First-principles data

formula	space group	theory	remark	result
Ag2CmO4	C2/c, No. 15	r2SCAN shifted to the HSE06 gap	-	long-wavelength limit of the optical refractive index n∞ 2.85; ε∞ 8.13; refractive index at 589 nm 3.32; static electronic birefringence 0.480; birefringence Δn at 589 nm 0.752; direct absorption edge (α = 1 μm⁻¹) 1.59 eV
LaRuRhAs2	I-4m2, No. 119	r²SCAN	-	Vzz at the La nucleus -3.29 ×10²¹ V/m²; (Vxx − Vyy)/Vzz at the La site 0.00; absolute value of eQV_zz/h at the lanthanum nucleus 16.4 MHz; frequency of the uppermost La NQR line 3.51 MHz; Vzz at the Ru nucleus -0.23 ×10²¹ V/m²; (Vxx − Vyy)/Vzz at the Ru site 0.00
Y5As4S	I4/m, No. 87	r²SCAN	-	real part ε1 of the complex permittivity for 633 nm light 9.5; imaginary part of the dielectric constant at a wavelength of 633 nm 6.2
Hf3GeC2	P63/mmc, No. 194	r²SCAN	-	Vzz at the Ge nucleus -19.9 ×10²¹ V/m²; (Vxx − Vyy)/Vzz at the Ge site 0.00; absolute value of eQV_zz/h at the germanium nucleus 94.4 MHz; frequency of the uppermost Ge NQR line 15.7 MHz; Vzz at the C nucleus 0.33 ×10²¹ V/m²; (Vxx − Vyy)/Vzz at the C site 0.00
CuMgIn2Te4	I-42m, No. 121	r2SCAN+rVV10	-	real part ε1 of the complex permittivity for 633 nm light 8.8; imaginary part of the dielectric constant at a wavelength of 633 nm 4.3
Li3MnF5	P-1	r2SCAN+U shifted to the HSE06 gap	-	direct absorption edge (α = 1 μm⁻¹) 6.33 eV; computed energy difference ΔE (absorption onset minus band gap) 0.58 eV; direct absorption edge (α = 10 μm⁻¹) 9.28 eV; optical absorption coefficient for vertical transitions at a wavelength of 589 nm 0.00 per μm; theoretical maximum power conversion efficiency of a 0.5 μm thick solar cell from direct absorption 0.0 %
B2 AuZn	Pm-3m, No. 221	r²SCAN	metallic, and in good metals electrons carry most of the heat	Wiedemann–Franz estimate of κe at T = 300 K 70 W/(m K); bulk-to-shear modulus ratio 6.01; longitudinal sound velocity 3.46 km/s; shear sound velocity 1.28 km/s; mean acoustic wave velocity 1.45 km/s; Debye temperature (ΘD) 173 K; κph,min 0.54 W/(m K)
Pd5Au4In	P4/mmm, No. 123	r²SCAN	-	Bader partial charge averaged over Pd sites -0.04 e; Bader partial charge averaged over Au sites -0.15 e; Bader partial charge averaged over In sites 0.81 e
Cs2ReBr2Cl4	I4/mmm	r2SCAN+rVV10	-	Cl 3p PDOS per atom integrated over occupied states 5.5; occupied Cl 3p band center relative to the valence band maximum -2.70 eV
Sr2TbCu2GaO7	Ima2, No. 46	r²SCAN	-	shear modulus 64.4 GPa; modulus of elasticity 165 GPa; Poisson's ratio 0.28; density ρ 6.34 g/cm³; bulk modulus 125 GPa; universal anisotropy index A^U 0.21
Zr3Zn2In	P4/mmm, No. 123	r²SCAN	-	shear modulus 38.9 GPa; modulus of elasticity 104 GPa; Poisson's ratio 0.34; density ρ 7.36 g/cm³; bulk modulus 106 GPa; universal anisotropy index A^U 3.4
Tl2CeAs2O6	C2/m	r2SCAN+rVV10	-	energy above the convex hull 51 meV atom⁻¹; E_coh 4.76 eV atom⁻¹; density ρ 6.97 g/cm³; ΔHf (incl. SOC) -1.800 eV atom⁻¹